DFT results

hcp barium (0001), slab thickness = 10.7 Å by MS-PBEl -> work function 2.2 eV; vs experiment: Ba (Im-3m): work function = 2.5 eV (approximate value, photoelectric)
Ni4Ir, (100)-oriented film, ~8 Å thick ({310} of the parent cubic lattice) by GGA-PBEsol -> work function 5.0 eV
cubic manganese aluminum (MnAl) (space group Pm-3m), (110) surface plane, slab thickness = 18.5 Å by GGA-PBEsol -> work function 4.7 eV
tetragonal AlIr2W (110) (space group P4/mmm), slab thickness = 10.0 Å by GGA-PBEsol -> work function 4.9 eV
tetragonal Au8Ge (110) (space group I4/mmm), slab thickness = 18.5 Å by GGA-PBEsol -> work function 5.1 eV
Pd7In (space group I4/mmm), (100) surface, 3.9 Å film by HSE -> work function 4.9 eV
W2SeTe3, sheet by GGA-PBEsol (remark: doubtful) -> work function 4.3 eV
RuB2 (space group Pmmn), (100) surface, 7.1 Å film by WC -> work function 5.0 eV
Co2Sb3 (space group R-3c), (10-11) surface, 7.9 Å film by HSE -> work function 4.7 eV
tetragonal Ga2Ni5Si (100) (space group I4/mmm), slab thickness = 7.3 Å by HSE (remark: doubtful) -> work function 4.8 eV
cubic neptunium arsenide (NpAs) (space group Fm-3m), (001) surface plane, slab thickness = 11.4 Å by DFT-LDA -> work function 4.0 eV
Ni4Zn (space group I4/m), (100) surface, 8.3 Å film by GGA-PBEsol -> work function 4.6 eV
tetragonal RhFeSe2 (space group P-4m2), free-standing 2D crystal, 1-layer-thick film by rev-vdW-DF2 -> work function 4.1 eV
cubic AlNiPdTi (110) (space group F-43m), slab thickness = 10.6 Å by GGA-PBEsol -> work function 4.4 eV
cubic ZnNaK2F6 (110) (space group Fm-3m), slab thickness = 8.8 Å by r²SCAN -> work function 7.9 eV
rhombohedral Ca5Sr3 (11-20) (space group R-3m), slab thickness = 6.0 Å by r²SCAN -> work function 2.7 eV
cubic RhCa8 (111) (space group Fm-3m), slab thickness = 6.4 Å by MGGAC (remark: doubtful) -> work function 2.7 eV
Ag3Mg, (0001)-oriented film, thickness of about 7 Å, with substitution of the outermost Ag by Cu by BLYP -> work function 3.4 eV
hexagonal Rh3W (10-10) (space group P6_3/mmc), slab thickness = 9.4 Å by r²SCAN -> work function 4.8 eV
tetragonal MoW2Ta (110) (space group P4mm), slab thickness = 9.0 Å by HSE12s -> work function 4.8 eV
Hf3Co2NiSi3 (space group P3m1), (11-20) surface, 3.9 Å film by BEEF-vdW -> work function 3.6 eV
tetragonal CuBa2N2 (100) (space group I4/mmm), slab thickness = 6.0 Å by HSE12s -> work function 2.7 eV
tetragonal Rh2IrTa3 (101) (space group P4/mmm), slab thickness = 5.5 Å by HSE -> work function 4.0 eV
orthorhombic InMg2Ba6 (100) (space group Fmmm), slab thickness = 12.1 Å by GGA-PBEsol -> work function 2.6 eV
hexagonal SnNb4C2S (11-20) (space group P-6m2), slab thickness = 4.9 Å by r²SCAN -> work function 3.8 eV
Sn2AuPtSr, (100)-oriented film, about 9 Å thick, orientation given in the ordered crystal's axes, with lead in place of the outermost tin by mBEEF -> work function 4.0 eV
orthorhombic GaInAs2 (110) (space group Amm2), slab thickness = 8.7 Å by GGA-PBEsol -> work function 4.4 eV
monoclinic MoTiSeTe3 (space group C2/m), free-standing 2D crystal, thickness of 2 layers by DFT-LDA -> work function 5.4 eV
monoclinic BiTeS (110) (space group C2/m), slab thickness = 16.4 Å by GGA-PBEsol -> work function 4.5 eV
tetragonal CoRu3WSi5 (110) (space group P4mm), slab thickness = 8.2 Å by HSE (remark: doubtful: the k-mesh, or the interpolation on it, may be too coarse) -> work function 4.8 eV
TaRhNiCu (space group I-4m2), (100) surface, 3.8 Å film by WC (remark: doubtful) -> work function 4.6 eV
Ba2LaAu (space group P4mm), (110) surface, 8.3 Å film by r²SCAN -> work function 2.3 eV